Computed values

Compound & Space group & System & Theory & Remark & ⁶⁹Ga isotropic hyperfine coupling [MHz] & ⁶⁹Ga anisotropic hyperfine parameter b (A∥ = a + 2b) [MHz] \\
\hline
wurtzite GaN & P6$_3$mc, no. 186 & nearest-neighbor F$_{N}$–In$_{Ga}$ pair, charge +1, spin 1/2, about Cs symmetry, nucleus: Ga with 3 N at 1.90 to 1.91 Å and 1 F at 2.10 Å, 3.33 Å from the atom with the most spin, mean of 2 alike & DD-PBE0 on HSE06 geometries & this charge is never the stable one; the isotropic part lacks core polarization & 48.7 & 11.0 \\
beta-Ga$_2$O$_3$ & - & As$_{Ga}$ defect, charge +1, spin 1/2, on the Ga site with 4 O at a mean 1.84 Å, about Cs symmetry, nucleus: Ga with 6 O at 1.93 to 2.07 Å, 3.35 Å from the atom with the most spin, mean of 2 alike & r2SCAN on HSE06 geometries & this charge is never the stable one; the isotropic part lacks core polarization; in a test radical the isotropic part was over 25% off the all-electron value & 45.2 & 2.73 \\
zinc-blende GaP & F$\bar{4}$3m, no. 216 & Ga$_{P}$ defect, charge 0, spin 1, about C3v symmetry, nucleus: Ga with 1 Ga at 2.35 Å and 3 P at 2.36 to 2.37 Å, 2.35 Å from the atom with the most spin & HSE06 & the ground state is unsure; the isotropic part lacks core polarization & -67.7 & -1.02 \\
zinc-blende GaAs & F$\bar{4}$3m, no. 216 & nearest-neighbor Se$_{As}$–H$_{i}$ pair, charge +1, spin 1/2, about C3v symmetry, nucleus: Ga with 4 As at 2.44 to 2.45 Å, 6.82 Å from the atom with the most spin, mean of 3 alike & HSE06 & this charge is never the stable one; the isotropic part lacks core polarization & 33.6 & 3.05 \\
InGaZnO$_4$ & P2/m, no. 10 & nearest-neighbor Hf$_{In}$–Li$_{Zn}$ pair, Ga and Zn ordered in rows, charge +1, spin 1/2, on the In site with 6 O at a mean 2.19 Å, about C1 symmetry, nucleus: Ga with 5 O at 1.86 to 2.11 Å, 1.97 Å from the atom with the most spin, the higher in isotropic coupling's size of 2 such & DD-PBE0 on HSE06 geometries & the isotropic part lacks core polarization & -65.5 & -1.03 \\